{"compound": "3C-SiC (space group F-43m) with 0.926% of the C atoms replaced by Ga (4.5×10²⁰ cm⁻³)", "system": "periodic array of neutral dopants, at the undoped r2SCAN lattice, no spin-orbit coupling", "method": "TASK on r2SCAN geometries", "remark": "not checked against measurements", "computed mean energy of the majority-spin Ga p level in the gap (above the valence band edge) [eV]": 0.87, "computed bottom of the majority-spin Ga p level in the gap (above the valence band edge) [eV]": 0.82, "computed top of the majority-spin Ga p level in the gap (above the valence band edge) [eV]": 0.93, "occupancy f of the majority-spin gap level with Ga p character [%]": 100, "share on Ga of the majority-spin Ga p level in the gap [%]": 29}
{"compound": "3C-SiC (F-43m) with Ga on 3.7% of the C sites (1.8×10²¹ cm⁻³)", "system": "periodic array of neutral dopants, at the undoped r2SCAN lattice, no spin-orbit coupling", "method": "LAK on r2SCAN geometries", "remark": "not checked against measurements; the valence band edge is ill-defined", "computed mean energy of the majority-spin Ga p level in the gap (above the valence band edge) [eV]": 0.87, "computed bottom of the majority-spin Ga p level in the gap (above the valence band edge) [eV]": -0.050, "computed top of the majority-spin Ga p level in the gap (above the valence band edge) [eV]": 1.46, "occupancy f of the majority-spin gap level with Ga p character [%]": 99, "share on Ga of the majority-spin Ga p level in the gap [%]": 31}